{"formula": "KGaH2", "sg": "Cmcm", "case": "(001) surface, 13.5 Å film", "xc": "DFT-PBEsol", "CBM depth below vacuum [eV]": 2.56}
{"formula": "Ga6AlAs6Sb", "sg": "R3m", "case": "neutral As vacancy (site 5 of 6), 42-atom cell, from the pure elements", "xc": "DFT (LDA)", "remark": "doubtful: it includes the strain energy of another functional's geometry", "E_form [eV]": 3.40}
{"formula": "V₁₀Co(110) surface", "sg": "#12", "case": "t_film = 7.7 Å", "xc": "OFR2", "remark": "doubtful: it includes the strain energy of another functional's geometry", "surface energy [J m-2]": 3.02}
{"formula": "In₈P₅As₃", "sg": "#8", "xc": "evGW@r2SCAN", "calculated largest spacing between adjacent energy levels near the Fermi level [eV]": 0.767, "calculated E_LUMO − E_HOMO [eV]": 0.767}
{"formula": "In₂Te", "sg": "#164", "case": "neutral In_Te, supercell of 54 atoms", "xc": "DFT-r2SCAN", "average DOS within approximately ±0.4 eV of the Fermi level [states/eV per atom]": 0.284}
{"formula": "Sc₂Cu₂Zn(100) surface", "sg": "#127", "case": "t_film = 7.0 Å", "xc": "DFT-r2SCAN", "calculated bandgap [eV]": 0.00}
{"formula": "La₆Sb₂AsTe₃", "sg": "#2", "case": "neutral V_Te (site 2 of 2), supercell of 36 atoms", "xc": "DFT-PBEsol", "average DOS within approximately ±0.4 eV of the Fermi level [states/eV per atom]": 0.521}
{"formula": "trivanadium heptoxide", "sg": "#59", "case": "neutral Vac_O (site 2 of 3), supercell of 40 atoms", "xc": "BEEF-vdW", "remark": "doubtful", "calculated largest spacing between adjacent energy levels near the Fermi level [eV]": 1.388}
{"formula": "zirconium nitride iodide", "sg": "#129", "xc": "rev-vdW-DF2", "remark": "doubtful", "conduction-band effective mass [m₀]": 1.49}
{"formula": "Rh₂Co₃Ni(112̄0) surface", "sg": "#156", "case": "t_film = 5.1 Å", "xc": "DFT-PBEsol", "net magnetic moment μ [μB per atom]": 1.23}
{"formula": "CdZn₅Te₆", "sg": "#146", "case": "neutral V_Te (site 3 of 4), supercell of 24 atoms", "xc": "DD-PBE0", "calculated largest spacing between adjacent energy levels near the Fermi level [eV]": 2.089, "calculated E_LUMO − E_HOMO [eV]": 2.089}
{"formula": "WMo₄Al", "sg": "#2", "xc": "SevenNet-l3i5 (machine-learned potential)", "VRH shear modulus G [GPa]": 58.26, "Hill Young's modulus EH [GPa]": 161.3, "Poisson's ratio (Voigt–Reuss–Hill average)": 0.385, "vL (polycrystal) [km s⁻¹]": 5.462, "transverse sound velocity vt of the polycrystalline aggregate [km s⁻¹]": 2.365, "Debye temperature from elastic constants [K]": 317.0}
{"formula": "Li₂MnF₅", "sg": "#15", "case": "neutral V_F (next to 2 Li and 1 Mn), supercell of 32 atoms", "xc": "DFT-r2SCAN", "remark": "doubtful", "calculated largest spacing between adjacent energy levels near the Fermi level [eV]": 1.350}
{"formula": "α-iron disilicide", "case": "Pt_Si, 1 of 16 replaced", "xc": "HSEsol", "average DOS within approximately ±0.4 eV of the Fermi level [states/eV per atom]": 0.168}
{"formula": "RuPt₂NiAl₄", "sg": "#139", "xc": "DFT-PBEsol", "average DOS within approximately ±0.4 eV of the Fermi level [states/eV per atom]": 0.337}
{"formula": "SrMgZn", "case": "film, in (001) orientation,, thickness: approx. 8 Å, indexing: ordered cell, substitution: Eu for outermost Sr", "xc": "DFT-PBEsol", "vacuum work function [eV]": 2.42}
{"formula": "In₈GaSn₆", "sg": "#148", "case": "Si_In (13-fold site), 1 of 16 replaced", "xc": "DFT (LDA)", "remark": "doubtful: it includes the strain energy of another functional's geometry", "substitution energy [eV]": 0.80}
{"formula": "alpha-MoB2", "sg": "P6/mmm", "case": "N substituting for B, 6.25% N", "xc": "DFT-PBEsol", "average DOS within approximately ±0.4 eV of the Fermi level [states/eV per atom]": 0.419}
{"formula": "HfWO₄(100) surface", "sg": "#109", "case": "t_film = 10.2 Å", "xc": "MS-PBEl", "remark": "doubtful: it includes the strain energy of another functional's geometry", "surface energy [J m-2]": 0.91}
{"formula": "AgCd₂GaSe₄", "sg": "#121", "case": "Ge_Ga, 1 of 5 replaced", "xc": "RS-DDH", "remark": "doubtful", "M_tot per cell [Bohr magnetons]": 1}
{"formula": "KAlC₂O₆", "sg": "#148", "case": "neutral V_Al, 40-atom supercell, referenced to the pure elements", "xc": "MACE-MPA-0+D3(BJ) (machine-learned potential)", "E_form [eV]": 10.83}
{"formula": "NiAgSe₃(010) surface", "sg": "#12", "case": "t_film = 17.3 Å", "xc": "DFT-r2SCAN", "average nearest-neighbor distance ⟨dNN⟩ [Å]": 2.428, "slab thickness between the outermost nuclei [Å]": 16.25, "smallest interatomic separation [Å]": 2.300}
{"formula": "Li₅CaZn₅Sn", "sg": "#8", "xc": "DFT-PBEsol", "cell volume per atom [Å³ per atom]": 17.0}
{"formula": "Cd₂OSe(100) surface", "sg": "#36", "case": "t_film = 5.6 Å", "xc": "DFT-HSE06", "CBM depth below vacuum [eV]": 4.14}
{"formula": "Zr₃TaSe₈", "case": "2D sheet", "xc": "DFT-r2SCAN", "vacuum work function [eV]": 5.13}
{"formula": "Ni5Al2Ge", "sg": "C2/m", "case": "Cu substituting for Al, 1 in 8", "xc": "DFT (LDA)", "remark": "doubtful: it includes the strain energy of another functional's geometry", "substitution energy [eV]": 0.73}
{"formula": "Ba₃Sc₂NbO₉", "sg": "#164", "case": "neutral V_Sc, 30-atom supercell, referenced to the pure elements", "xc": "AM05", "remark": "doubtful: it includes the strain energy of another functional's geometry", "E_form [eV]": 14.15}
{"formula": "ilmenite-type zinc metagermanate(101̄1) surface", "sg": "#148", "case": "t_film = 12.4 Å", "xc": "DFT-HSE06", "CBM depth below vacuum [eV]": 4.57}
{"formula": "AgIn₅S₄Se₄", "sg": "#111", "case": "N_Se, 1 of 8 replaced", "xc": "DFT-r2SCAN", "substitution energy [eV]": 3.15}
{"formula": "V2Fe3Al", "case": "(101) film, about 11 Å thick ({310} on the underlying cubic axes), with Co for the outermost Fe", "xc": "DFT-r2SCAN", "remark": "doubtful", "vacuum work function [eV]": 4.09}
{"formula": "Sb₁₀Se₃", "sg": "#166", "case": "neutral V_Sb (site 2 of 5), supercell of 52 atoms", "xc": "MS1", "average DOS within approximately ±0.4 eV of the Fermi level [states/eV per atom]": 0.240}
{"formula": "ScTi₃Co₂Ni₆", "sg": "#8", "xc": "DFT-r2SCAN", "lattice angle β of the conventional cell [degrees]": 108.9, "mean bond length at the Ni site for 6-fold coordination [Å]": 2.361}